First-principles data

Task: estimate the optB88-vdW//rev-vdW-DF2 result for the reaction Mo((CH3)3CN)2(N(CH3)2)2(NH3)* → Mo((CH3)3CN)2(N(CH3)2)2(NH2)* + H* on Mo/N-terminated β-Mo2N(001) (remark: this method puts whole depositions too far uphill; the program warned about an electronic state).
Answer: ΔrE for separately adsorbed species 0.08 eV

Q: What does optB88-vdW//rev-vdW-DF2 give for the reaction Rh(acac)(cod)* → Rh(acac)* + cod* on Rh(100) (acac: acetylacetonate, cod: 1,5-cyclooctadiene) (remark: this method puts whole depositions too far uphill)?
A: The ΔrE for separately adsorbed species is 0.05 eV.

Task: estimate the optB88-vdW//rev-vdW-DF2 result for cobalt–ligand bond scission Co(CH₃N(CH₃)CH₂CHN(CH₃)CH₃)Cl₂* → CoCl₂* + CH₃N(CH₃)CH₂CHN(CH₃)CH₃* on Co/Si-terminated CoSi₂(110) (remark: this method puts whole depositions too far uphill).
Answer: ΔrE for separately adsorbed species -0.79 eV

Q: What does r2SCAN+rVV10 give for the reaction CH3* → CH2* + H* (decomposition of an adsorbed fragment; the group's H moves to a surface P atom that is three or more bonds from its site, and its C atom bonds to a surface Ga atom that is two bonds from its site) at two bonded surface atoms (Ga-CH3 and P-H) on otherwise bare GaP(110) surface (slab area 1.25 nm² per cell) (remark: not checked against measurements)?
A: The ΔEr is 2.18 eV and the reaction energy (to the product, at the best site found) is 1.28 eV.

Q: What does RPBE//r2SCAN+rVV10 give for the reaction H2 → H* + H* (dissociative adsorption) on bare wurtzite ZnO(10-10) (slab area 1.34 nm² per cell) (remark: not checked against measurements; a product with both H on O may be much lower)?
A: The E_rxn of the product vs. separated reactants is -0.22 eV.

Q: What does RPBE//rev-vdW-DF2 give for the reaction CH4* → CH3* + H* on Al/Co-terminated CoAl(110) precovered with 4.4 AlCl per nm² (0.91 nm² cell) (remark: not checked against measurements; the program warned about an electronic state)?
A: The ΔrE for separately adsorbed species is 0.09 eV.

Task: estimate the r2SCAN+rVV10//rev-vdW-DF2 result for Ta(CH₃O)₄(NH₃)* → Ta(CH₃O)₄* + NH₃* on the N-terminated ε-TaN(101̄1) surface (remark: this method puts whole depositions too far uphill).
Answer: ΔrE for separately adsorbed species -1.02 eV

Task: estimate the rev-vdW-DF2 result for the reaction AlCpI* → AlI* + (Cp)* on Al-terminated D023-ZrAl3(110) (remark: this method puts whole depositions too far uphill).
Answer: ΔrE for separately adsorbed species 0.25 eV

Task: estimate the r2SCAN+rVV10 result for the reaction Si-O + H2S → Si-SH + H-O of one molecule with one Si-O bond in a-HfSiO₄ (scission of one typical 1.66 Å bond, first shell of attacked Si: 4 O, of departing O: 1 Si + 2 Hf, O-centered angles involving this bond 100° and 101°) (remark: this method missed its lab check on reaction energies; a learned potential made the glass; other bonds change too; the search is unsure in glasses with a metal).
Answer: ΔE_rxn (vs. free molecule + empty glass, negative = favourable) 1.40 eV

Task: estimate the optB88-vdW//rev-vdW-DF2 result for the elementary step CCHCH₂CHCCHCHC* + * → CCHCHCHCCHCHC* + H* on Pt(111) (remark: not checked against measurements).
Answer: ΔrE for separately adsorbed species 0.25 eV

Task: estimate the rev-vdW-DF2 result for HCOOH* → COOH* + H* on Ru(0001) with 1.3 chd per nm² (1.59 nm² cell, chd: 1,3-cyclohexadiene) (remark: not checked against measurements; the search may have missed a lower arrangement of the layer).
Answer: ΔrE for separately adsorbed species -0.82 eV

Task: estimate the rev-vdW-DF2 result for the elementary step C5H6* → C5H5* + H* on the Al/Ru-terminated (110) surface of RuAl (remark: not checked against measurements).
Answer: ΔrE for separately adsorbed species -0.34 eV

Task: estimate the r2SCAN+rVV10//rev-vdW-DF2 result for the reaction SiH₄* + F* → SiH₃* + HF* on Si-terminated TaSi₂(101̄2) precovered with 15.7 F per nm² (cell cross-section 1.53 nm^2) (remark: not checked against measurements; the surface itself rearranges; the layer rearranges into a lower form than its reference; an adsorbed state may be short-lived; it may split as it lands; the layer rearranges into a higher form than its reference, and a lower one may exist; the layer has a lower arrangement that the search missed; the search may have missed a lower arrangement of the layer; may include a further rebuilding of the surface).
Answer: ΔrE for separately adsorbed species 1.85 eV

Q: What does r2SCAN+rVV10//rev-vdW-DF2 give for MoO₂Br₂* + Si* → MoO₂Br* + SiBr* on tetragonal MoSi₂(110) with mixed Mo/Si termination (remark: this method puts whole depositions too far uphill)?
A: The ΔrE for separately adsorbed species is 0.65 eV.

Task: estimate the r2SCAN+rVV10//rev-vdW-DF2 result for the reaction CoH(PF3)3* → Co(PF3)3* + H* on Co(0001) (remark: this method puts whole depositions too far uphill; a bond is so stretched that an adsorbate may be little more than its pieces; a ligand is bound by another atom than usual; its magnetic state may differ from rev-vdW-DF2's).
Answer: ΔrE for separately adsorbed species -0.56 eV

Q: What does RPBE//rev-vdW-DF2 give for Ti(N(CH₃)₂)Cl₂* → TiCl₂* + N(CH₃)₂* on the Si/Ti-terminated Ti₅Si₃(0001) surface (remark: this method puts whole depositions too far uphill; the program warned about an electronic state)?
A: The ΔrE for separately adsorbed species is 0.21 eV.

Task: estimate the RPBE//rev-vdW-DF2 result for the dissociation step *Hf(NH₃)F → *HfF + *NH₃ on the (100) facet of HfN terminated by both Hf and N (remark: this method puts whole depositions too far uphill).
Answer: ΔrE for separately adsorbed species -0.07 eV

Task: estimate the r2SCAN+rVV10 result for the reaction Hf-O + HCl → Hf-Cl + H-O of one molecule with one Hf-O bond in amorphous Hf2Si2O5N2 (at one 1.97 Å bond picked as typical, with the attacked Hf bonded to 4 O and 2 N, and the leaving O to 2 Hf at an angle of 132° to the bond) (remark: this method missed its lab check on reaction energies; a learned potential made the glass; other bonds change too; the search is unsure in glasses with a metal; the molecule falls apart with no barrier; the attacked bond doesn't fully break).
Answer: ΔE_rxn (vs. free molecule + empty glass, negative = favourable) 0.33 eV

Task: estimate the rev-vdW-DF2//r2SCAN+rVV10 result for the reaction Si2H6(g) → SiH3* + SiH3* (dissociative adsorption; SiH3 goes to the Ga atom and SiH3 to the N atom) at two bonded surface atoms (bare Ga and bare N) on GaN(101̄0) clean surface (periodic surface cell, 1.32 nm²) (remark: not checked against measurements).
Answer: reaction energy with the separated reactants as the zero of energy, to the product -2.62 eV

Q: What does rev-vdW-DF2 on r2SCAN+rVV10 geometries give for the reaction P-O + CH3OH → P-OCH3 + H-O of one molecule with one P-O bond in borophosphosilicate glass (BPSG) with 3 B and 2 P atoms per 14 Si atoms (Si₂₈B₆P₄O₇₅ cell) (lowest among the bonds of this kind examined) (remark: the same calculation in r2SCAN+rVV10 missed its lab check on reaction energies; the glass is a bond-switching model)?
A: The ΔE_rxn (vs. free molecule + empty glass, negative = favourable) is -0.67 eV.

Task: estimate the RPBE//rev-vdW-DF2 result for the reaction H2O2* → OOH* + H* on Ir(111) precovered with 1.9 (EtCp) per nm² (1.61 nm² cell) (remark: not checked against measurements; an adsorbed state may be short-lived).
Answer: ΔrE for separately adsorbed species -0.53 eV

Q: What does HSE06-D3(BJ)//r2SCAN+rVV10 give for the reaction SiHCl* → SiCl* + H* (decomposition of an adsorbed fragment; the group's H moves to a surface Ge atom that is bonded to its site) bridging neighbouring atoms of two dimers in one row (Si and Si) on Si₀.₅Ge₀.₅(001)-(2×1) at the Si in-plane lattice parameter (ε = −2.0%), otherwise clean (periodic surface cell, 2.36 nm²) (remark: not checked against measurements; one random arrangement of the alloy; the reference surface relaxed to a lower form)?
A: The ΔE_rxn is 0.33 eV and the ΔEr (product at best site found) is -0.06 eV.

Task: estimate the RPBE//rev-vdW-DF2 result for cleavage of SiHCl₃* into SiHCl₂* + Cl* on a tetragonal WSi₂(112) slab terminated by Si and pre-covered by 4.0 N(CH₃)₂ per nm² (cell cross-section 1.24 nm^2) (remark: not checked against measurements).
Answer: ΔrE for separately adsorbed species 0.56 eV

Task: estimate the optB88-vdW//rev-vdW-DF2 result for TaCl(ads) → Ta(ads) + Cl(ads) on Al₃Ta(110) (Al termination) with 17.2 Al nm⁻² preadsorbed (cell cross-section 1.4 nm^2) (remark: this method puts whole depositions too far uphill; the surface itself rearranges; an adsorbed state may be short-lived).
Answer: ΔrE for separately adsorbed species 1.24 eV